Calculated properties

compound & case & functional & remark & result \\
\hline
O vacancy with 2 N in place of 2 O beside it near the interface of Al2O3 on Al0.25Ga0.75N(0001) & 0.8 Å deep in a-Al$_2$O$_3$ on Ga-face Al$_{0.25}$Ga$_{0.75}$N (0001), interface 1 & hybrid DFT (HSE06) & one site in one model; the glass itself may hold the carrier; this method missed its lab check & E(+4/+3) − E$_V$, with E$_V$ of Al$_{0.25}$Ga$_{0.75}$N 0.01 eV; E(+3/+1) − E$_V$, with E$_V$ of Al$_{0.25}$Ga$_{0.75}$N 0.53 eV \\
interfacial N dangling bond backed by two Ga and one Al, with F added, in Si$_3$N$_4$ on the polar faces of Al$_{0.25}$Ga$_{0.75}$N & Si$_3$N$_4$/Al$_{0.25}$Ga$_{0.75}$N interface 2, nitrogen-polar (000-1) orientation of the Al$_{0.25}$Ga$_{0.75}$N, 1.1 Å into the Al$_{0.25}$Ga$_{0.75}$N & DFT (r2SCAN) & one site in one model; one charge is only metastable; a lower structure may be missing; a nearby site is lower; a lower state of another sort isn't counted; involves a charge at which the stack's own anions bond to each other; the carrier is trapped on other atoms nearby; the same calculation in HSE06 missed its lab check & E(+3/+2) − E$_V$, with E$_V$ of Al$_{0.25}$Ga$_{0.75}$N -1.27 eV \\